{"compound": "KMnF₄", "space_group": "P2₁/c, monoclinic", "method": "PBE", "computed band gap [eV]": 1.5}
{"compound": "NbCo₃Rh₆", "space_group": "C2/m, monoclinic", "method": "r²SCAN", "maximum local magnetic moment [μB]": 2.24, "spontaneous magnetization [T]": 0.76, "unsigned degree of spin polarisation at E_F [%]": 25, "lowest energy among non-FM spin configurations, referenced to FM [meV per magnetic atom]": 7}
{"compound": "V₆Ge₂C", "space_group": "C2/m, monoclinic", "method": "r²SCAN", "bulk modulus K [GPa]": 201}
{"compound": "YbC₆", "space_group": "P6₃/mmc, hexagonal", "method": "r²SCAN", "magnetic moment per atom [Bohr magnetons per atom]": 0.0}
{"compound": "Li₃Ru₄Rh₂Si₃", "space_group": "I4/mmm, tetragonal", "method": "r²SCAN", "density [g/cm3]": 8.29, "E_coh [eV per atom]": 5.09, "Fermi-level density of states [per eV per atom]": 0.74}
{"compound": "MnTeO₄", "space_group": "Cm, monoclinic", "method": "r²SCAN", "ΔE_f [eV per atom]": -1.4}
{"compound": "Ba₃ZnS₄", "space_group": "I4̄3m, cubic", "method": "HSE06", "computed minimum direct band gap [eV]": 3.22}
{"compound": "AcRhP", "space_group": "P6₃/mmc, hexagonal", "method": "r2SCAN+rVV10", "magnetic moment per atom [Bohr magnetons per atom]": 0.0}